Computed values

We ran SevenNet-0 (machine-learned potential) on Pd4NiAuIn6 (I4/mmm) and found that its lowest optical phonon at the zone centre (negative if imaginary) is -30.86 cm⁻¹.
We ran DFT (PBEsol) on diboron trioxide-I (starting from the P31 structure) and found that its lowest optical phonon at the zone centre (negative if imaginary) is 111.0 cm⁻¹, its mean electronic relative permittivity is 2.894, its long-wavelength refractive index (mean over directions) is 1.701 and its birefringence (extraordinary less ordinary index) is -0.018. Experimentally, it has a refractive index of 1.648 (hexagonal, at 589 nm, only one index listed) and a size of the birefringence of 0.033 (hexagonal).
When LiTbNiSn (F-43m) is calculated with PET-OMat-S (machine-learned potential), the lowest optical phonon at the zone centre (negative if imaginary) is 139.3 cm⁻¹.
When Mo2RhNi8 (C2/m) is calculated with MACE-MPA-0 (machine-learned potential), the lowest optical phonon at the zone centre (negative if imaginary) is 122.3 cm⁻¹.
We ran DFT (PBEsol) on Al2ZrO5 (Cmcm) and found that its lowest optical phonon at the zone centre (negative if imaginary) is 68.89 cm⁻¹, its mean electronic relative permittivity is 3.705 and its long-wavelength refractive index (mean over directions) is 1.925.
We ran MACE-MPA-0 (machine-learned potential) on CoAuPd4Sn6 (P-3m1) and found that its lowest optical phonon at the zone centre (negative if imaginary) is 41.95 cm⁻¹.
When V3Mn4Ga (Pmmm) is calculated with MACE-MPA-0 (machine-learned potential), the lowest optical phonon at the zone centre (negative if imaginary) is 134.8 cm⁻¹.
We ran MACE-MPA-0 (machine-learned potential) on TaNbInB (P-3m1) and found that its lowest optical phonon at the zone centre (negative if imaginary) is 51.91 cm⁻¹.